Calculated properties

PBEsol gives the (0 0 1) surface of pyrite-type lead dioxide (5.4 Å film) an E_surf of 0.96 J m-2. rev-vdW-DF2 predicts that the (0 1 0) surface of SrCa2In2Ge in Cmcm (11.7 Å film) has an E_vac − E_F of 2.81 eV. PBEsol predicts that the (1 0 0) surface of FeRhNi2 in I4/mmm (8.9 Å film) has a magnetic moment per atom of 1.27 μB per atom. r²SCAN gives ordered ZnS0.25Se0.5Te0.25 in R3m an E_form of -0.77 eV atom⁻¹. PBEsol gives Zr2InAl in I-4m2 a C13 of 49.35 GPa, a C33 of 182.5 GPa, a C44 of 42.22 GPa and a Poisson's ratio (Voigt–Reuss–Hill average) of 0.327. PET-MAD-S 1.6 (machine-learned potential) predicts that the (1 1 0) surface of MgNbRuAl in F-43m (4.4 Å film) has an E_surf of 1.57 J m-2. r²SCAN predicts that the (1 1 0) surface of magnesium tin nitride (MgSnN2) in I-42d (5.1 Å film) has a conduction band minimum below the vacuum level of 4.25 eV. SCAN0 gives Rh substituting for Mg (3-fold site) in magnesium boron nitride (Mg3BN3) in P6_3/mmc (1 in 24) a calculated E_LUMO − E_HOMO of 0.000 eV. LDA predicts that Sc substituting for Mg in MgFeBi2O6 in R3 (1 in 4) (remark: doubtful: it includes the strain energy of another functional's geometry) has a ΔE_sub of -2.21 eV. PET-OMat-S+D3(BJ) (machine-learned potential) gives SrCaNI in R-3m an E_form of -1.39 eV atom⁻¹. r²SCAN+rVV10 predicts that an isolated sheet of MgSnO2 in Pmm2 (1 layer) has a cleaving energy of 0.35 J m-2. r²SCAN+D3(BJ)-ATM gives SrAuBi in P-6m2 an E_form of -0.80 eV atom⁻¹. r²SCAN+SOC predicts that La2CuAl3 in P63/mmc has a DOS near E_F (about ±0.4 eV) of 0.510 states/eV per atom. HSE06 predicts that a neutral Pu monovacancy in plutonium dihydride (PuH2) in Fm-3m (24-atom cell, H-rich) (remark: not the ground state; doubtful: it includes the strain energy of another functional's geometry) has an energy of formation of -1.88 eV. optB88-vdW gives As substituting for Ge in HfRh6Ge3P in P-6m2 (1 in 9) (remark: doubtful: it includes the strain energy of another functional's geometry) a ΔE_sub of 0.22 eV. PBEsol predicts that ordered Hf0.75Zr0.25N in C2/c has a DOS near E_F (about ±0.4 eV) of 0.298 states/eV per atom. r²SCAN+D3(BJ) predicts that a neutral Sb monovacancy in YCu2Sb2S2O4 in I4/mmm (44-atom cell) has a mean outward relaxation of the nearest neighbours around the defect of 0.323 angstrom and a largest host-atom relaxation distance of 0.323 angstrom. r²SCAN gives ordered Ag2Si0.5Ge0.5S3 in P2_1 an E_form of -0.39 eV atom⁻¹. PBEsol gives the (100) surface of SrMgHfPt2 in I-4m2 (6.5 Å film) a DOS near E_F (about ±0.2 eV) of 0.514 states/eV per atom. HSE06 predicts that a (100) film of Ca2Ir2In (about 10 Å thick (on the ordered crystal's own axes), with Ba for the outermost Ca) has an E_vac − E_F of 2.08 eV. PBEsol gives CoNiCu4 in P3m1 a DOS near E_F (about ±0.2 eV) of 0.716 states/eV per atom, a spin polarization ratio near the Fermi energy of -53.72 %, a G_H of 74.30 GPa, a Young's modulus (Voigt–Reuss–Hill average) of 197.0 GPa, a C11 of 320.8 GPa and a C12 of 139.7 GPa. LDA predicts that the (010) surface of Pb4CdS5 in Immm (11.7 Å film) has a calculated energy gap of 1.07 eV. r²SCAN gives a neutral C interstitial in Hf3Nb3TiC7 in Cm (42-atom cell) a largest host-atom relaxation distance of 0.435 angstrom. PET-MAD-S 1.6+D3(BJ) (machine-learned potential) predicts that Sn2PbCd2S5 in C2/m has an E_form of -0.66 eV atom⁻¹.